Simulation summary

With DFT-PBE, we obtain for monoclinic Cm$_2$Mo$_3$Si$_4$ (space group P2$_1$/c, #14) a formation energy of -0.6 eV/atom.
Calculations on UTa4C5 (space group R-3m) with DFT-r2SCAN yield a volume of 12 Å³/atom.
Calculations on monoclinic niobium pentafluoride (space group C2/c, #15) with DFT-r2SCAN yield a magnetic moment of 0.0 μB/atom.
Calculations on LuOs2 (space group Fd-3m) with DFT-r2SCAN yield a volume of 17 Å³/atom.
With DFT-r2SCAN, we obtain for tetragonal Be$_2$Rh (space group I4/mmm, #139) a formation energy of -0.5 eV/atom.
Calculations on Rb2MgHfO4 (space group P2/m) with r²SCAN+rVV10 yield a density of 6.31 g/cm³, an energy above competing phases of 97 meV/atom and a cohesive energy of 5.41 eV/atom.
With r²SCAN+rVV10, we obtain for tetragonal Al$_2$MgTe$_4$ (space group P$\bar{4}$2m, #111) a volume of 32 Å³/atom.
Calculations on orthorhombic SrCs$_2$Br$_4$ (space group Pbam, #55) with r²SCAN+rVV10 yield a density of 3.79 g/cm³, an energy above competing phases of 29 meV/atom and a cohesive energy of 3.55 eV/atom.